Calculated properties

## Mg3GaC in Pm-3m
PET-MAD-S 1.6 (machine-learned potential) results
formation energy: 0.09 eV per atom

## indium gallium aluminum phosphide InGaAlP3 in No. 156
PET-MAD-S 1.6 (machine-learned potential) results
formation energy: -0.51 eV per atom

## europium ruthenium germanide Eu3Ru2Ge3 in No. 63
PBE+U results
formation energy: -0.45 eV per atom

## CsRbW4S12 in F-43m
LAK results
remark: doubtful: it includes the strain energy of another functional's geometry
formation energy: -0.51 eV per atom

## Ca3CS in No. 221
PET-OMat-S (machine-learned potential) results
formation energy: -0.51 eV per atom

## IrCo2NiAl4 in Pmm2
PBE results
remark: doubtful: it includes the strain energy of another functional's geometry
formation energy: -0.65 eV per atom

## kyanite (Al2SiO5) in P-1
r2SCAN results
remark: doubtful: it includes the strain energy of another functional's geometry
formation energy: -3.25 eV per atom
lab value: formation enthalpy -2591.7 kJ/mol (kyanite, 298.15 K)

## K2TaNbO6 in Fm-3m
SevenNet-l3i5 (machine-learned potential) results
formation energy: -2.55 eV per atom

## tungsten molybdenum vanadium telluride WMo2VTe8 in No. 6
PBE results
remark: doubtful: it includes the strain energy of another functional's geometry
formation energy: -0.16 eV per atom

## Ge2SbGaTe5 in No. 156
revPBE results
remark: doubtful: it includes the strain energy of another functional's geometry
formation energy: -0.10 eV per atom

## tin tungsten oxide SnWO5 in No. 38
r2SCAN results
formation energy: -1.94 eV per atom

## CdGeO3 in R-3c
MACE-MPA-0 (machine-learned potential) results
formation energy: -1.48 eV per atom